compound	space group	case	theory	remark	mean atomic volume [Å3/atom]
half-Heusler LiZnAs	F-43m	-	SCAN+rVV10	-	16.9
BaZnAsF	P4/nmm	-	LDA	-	20.1
Lu2PbCl2	R-3m	-	optB88-vdW	-	27.5
AgHg2Ga	R3m	-	r²SCAN	-	20.7
SnTiGe2Te2	P4mm	+1.2% uniaxial strain along [001]	GGA-PBEsol	-	22.0
Hg5MnSe2Te4	P3m1	-	MACE-MPA-0 (machine-learned potential)	not the ground state	34.4
InGaB2N4	I-42m	-	PET-OMat-S (machine-learned potential)	-	9.4
Rb2BiSbO4	C2	-	MS0	-	21.7
Cu2CaSiS4	I-42m	-	r²SCAN	-	19.5
Fe2AlGa3	C2	-	r2SCAN+rVV10	-	13.3
Sr2AuSb	P4/mmm	-	r²SCAN	-	30.6
MgFe2O3	C2/m	at 3 GPa	r2SCAN+rVV10	not the ground state	9.4